reaction TaI$_4$(g) + e⁻ → TaI$_3$⁺(g) + I⁻(g) + e⁻ by PBE0-D3(BJ)//ωB97X-D3(BJ) (remark: not checked against measurements) => thermochemical threshold energy at 0 K 7.20 eV
gas-phase dissociative ionization e⁻ + B(CH2Ph)Cl2 → B(CH2Ph)Cl⁺ (rearranged) + Cl + 2 e⁻ by ωB97M-V//ωB97X-D3(BJ) (remark: not checked against measurements) => thermochemical threshold energy at 0 K 11.39 eV
gas-phase dissociative electron attachment e⁻ + AlH(SiMe3) → Al(SiMe3) + H⁻ by r²SCAN-D4//ωB97X-D3(BJ) (remark: not checked against measurements) => thermochemical threshold energy at 0 K 1.90 eV
electron-impact cracking of Ir(SiH$_3$)(CO) gas to Ir(CO)⁺ + SiH$_3$ + 2e⁻ by r²SCAN-D4//ωB97X-D3(BJ) (remark: not checked against measurements; includes a large, rough spin-orbit shift) => thermochemical threshold energy at 0 K 11.58 eV